Calculated properties

- CH2NC on Al/Rh-terminated RhAl(110): rev-vdW-DF2 nearest surface Rh distance from adsorbate C 1.96 angstrom, longest carbon-nitrogen bond length in the adsorbate 1.43 angstrom, length of the C–H bond in the adsorbed state 1.10 angstrom